| Crystal | Symmetry | Method | G [GPa] | Young's modulus of elasticity [GPa] |
|---|---|---|---|---|
| Fe4Mo3O15 | R3 | r²SCAN+U | 15 | 41 |
| molybdenum ferrite (Fe2MoO4) | C2/m | r²SCAN+U | 57 | 155 |
| Y5FeRu | Cc | DFT (r2SCAN) | 21 | 56 |
| Cu2Co3O5 | C2/m | r²SCAN+U | 63 | 168 |
| Cu3Ru2Ta2O12 | Pn-3 | r²SCAN+U | 103 | 269 |
| Mn4FeSiB2 | I4/mcm | DFT (r2SCAN) | 135 | 324 |
| NbMn2Rh3 | P-6m2 | DFT (r2SCAN) | 75 | 198 |
| AlSi5B23 | P1 | r²SCAN+rVV10 | 129 | 308 |
| Cs6Fe9O16 | R32 | r²SCAN+U | 30 | 78 |
| Mg3V4(PO4)6 | P-1 | r²SCAN+U | 69 | 177 |
| palladium ditelluride (PdTe2) | Pa-3 | DFT (r2SCAN) | 24 | 65 |
| Rb7Mn2I11 | P1 | r²SCAN+U+rVV10 | 6 | 14 |
| ordered Co2Ge0.5Si0.5 | Pmn21 | DFT (r2SCAN) | 100 | 261 |
| CsNiO2 | I-42d | r²SCAN+U | 27 | 71 |
| NaSbO3 | I41 | DFT (r2SCAN) | 23 | 59 |
| HgVTe2 | P63/mmc | DFT (r2SCAN) | 10 | 27 |